Calculated properties

1. CuAsN₂ (space group C2): rev-vdW-DF2 (remark: doubtful: it includes the strain energy of another functional's geometry) energy relative to the I-42d order 98.44 meV/atom
2. CuGaO₂ (copper gallium oxide) (space group C2), C2 order: DFT-r2SCAN (remark: doubtful: it includes the strain energy of another functional's geometry) energy relative to the I-42d order 62.37 meV/atom
3. ZnSnAs₂ (zinc tin arsenide) (space group Pmm2): DFT-PBEsol energy relative to the I-42d order 2.025 meV/atom
4. NiGaSe2 (space group Amm2): BLYP (remark: doubtful: it includes the strain energy of another functional's geometry) energy relative to the I-42d order 19.28 meV/atom
5. CdSnP₂ (cadmium tin phosphide) (space group Amm2): DFT-HSE06 (remark: doubtful: it includes the strain energy of another functional's geometry) energy relative to the I-42d order 86.86 meV/atom
6. ZnGeAs₂ (zinc germanium arsenide) (space group Aem2): PET-OMAD-S (machine-learned potential) energy relative to the I-42d order 21.68 meV/atom
7. CdSnSb₂ (space group Amm2): DFT (LDA) (remark: doubtful: it includes the strain energy of another functional's geometry) energy relative to the I-42d order 41.63 meV/atom
8. Hf2RuPdP2 (space group Cm): DFT-r2SCAN energy relative to the I-42d order 10.25 meV/atom
9. MgGeP₂ (magnesium germanium phosphide) (space group P4̄m2): PET-OMat-S (machine-learned potential) energy relative to the I-42d order 57.77 meV/atom
10. GaAlBi₂ (space group Aem2): DFT-PBEsol energy relative to the I-42d order -0.492 meV/atom
11. Ga₂SiSe (space group Aem2): vdW-DF-cx energy relative to the I-42d order 21.68 meV/atom
12. CuAlTe₂ (copper aluminum telluride) (space group Ama2): WC (remark: doubtful: it includes the strain energy of another functional's geometry) energy relative to the I-42d order 33.81 meV/atom
13. CdSnAs₂ (cadmium tin arsenide) (space group Pmm2): DFT-HSE06 (remark: doubtful: it includes the strain energy of another functional's geometry) energy relative to the I-42d order 25.59 meV/atom
14. AgGaSe₂ (AGSe) (space group Aem2): MS1 (remark: doubtful: it includes the strain energy of another functional's geometry) energy relative to the I-42d order 43.64 meV/atom
15. LiAlO₂ (lithium aluminum oxide) (space group I4̄2d), I-4 order: vdW-DF-C09 energy relative to the I-42d order 0.000 meV/atom
16. CuInS₂ (copper indium sulfide) (space group P1): WC (remark: doubtful: it includes the strain energy of another functional's geometry) energy relative to the I-42d order 33.37 meV/atom
17. AgInSe₂ (silver indium diselenide) (space group Amm2): DFT-PBEsol energy relative to the I-42d order 71.03 meV/atom
18. Mg₂STe (space group Cm): DFT-PBEsol (remark: doubtful: it relaxed to a cell whose proportions differ from the given one's by over 8%) energy relative to the I-42d order 39.38 meV/atom
19. CdSiAs₂ (cadmium silicon arsenide) (space group Cm): DFT-r2SCAN (remark: doubtful: it includes the strain energy of another functional's geometry) energy relative to the I-42d order 188.6 meV/atom
20. MgZnSe₂ (space group Pmm2): CAM-B3LYP (remark: doubtful: it includes the strain energy of another functional's geometry) energy relative to the I-42d order 4.519 meV/atom
21. Ga₂AsSb (space group Aem2): DFT-HSE06 (remark: doubtful: it includes the strain energy of another functional's geometry) energy relative to the I-42d order 2.620 meV/atom
22. CuAlS2 (space group Cm): DFT-PBEsol energy relative to the I-42d order 104.8 meV/atom
23. Al₂PSb (space group Ama2): DFT-r2SCAN energy relative to the I-42d order 28.46 meV/atom
24. AgInTe₂ (silver indium telluride) (space group P4̄m2): DFT-HSE06 (remark: doubtful: it includes the strain energy of another functional's geometry) energy relative to the I-42d order 10.30 meV/atom
25. Al2PAs (space group P1): DFT-HSE06 energy relative to the I-42d order 2.571 meV/atom
26. CuAlSe₂ (copper aluminium diselenide) (space group R3m): DFT-r2SCAN energy relative to the I-42d order 100.0 meV/atom
27. In₂SnSe (space group Pmm2): DFT-r2SCAN energy relative to the I-42d order 32.26 meV/atom
28. Ti₂Pd₂GaSb (space group Pmm2): DFT-PBEsol (remark: doubtful: it relaxed to a cell whose proportions differ from the given one's by over 8%) energy relative to the I-42d order 14.63 meV/atom
29. Hf₂Pt₂GaBi (space group Pmm2): DFT-HSE06 (remark: doubtful: it includes the strain energy of another functional's geometry) energy relative to the I-42d order 27.16 meV/atom
30. BeSiSb2 (space group Aem2): DFT-HSE06 (remark: doubtful: it includes the strain energy of another functional's geometry) energy relative to the I-42d order 29.20 meV/atom
31. AgAlS₂ (silver aluminium sulfide) (space group Ama2): r²SCANh (remark: doubtful: it includes the strain energy of another functional's geometry) energy relative to the I-42d order 113.9 meV/atom
32. MgHgTe₂ (space group Pmn2₁): DFT-r2SCAN energy relative to the I-42d order -2.543 meV/atom